Compound & Space group & System & Theory & Result \\
\hline
LiNbO$_2$ & R3m, No. 160 & holes in the valence band & HSE06 + SOC & max. power factor/τ (Seebeck magnitude ≥ 100 μV/K, T = 600 K) 10 ×10¹⁰ W/(m K² s); max. power factor/τ (Seebeck magnitude ≥ 100 μV/K, T = 900 K) 26 ×10¹⁰ W/(m K² s) \\
KInTe$_2$ & I4/mcm, No. 140 & temperature: 300 K & r2SCAN+rVV10 & cubic anharmonic force as a percentage of the harmonic force at classical thermal displacements 23; four-phonon percentage of the total scattering rate of heat-carrying phonons 13; wave-like tunneling share of κ$_L$ in percent 3 \\
Ba3CaRhO6 & R-3c & - & PBEsol+U & highest polar longitudinal optical phonon frequency 559 cm^-1 \\
Cu$_8$O$_7$ & Cm, No. 8 & temperature: 300 K & r²SCAN & phonon frequency at 50% of cumulative κ$_{lat}$ (grain size 100 nm) 62 cm^-1; phonon frequency at 90% of cumulative κ$_{lat}$ (grain size 100 nm) 168 cm^-1 \\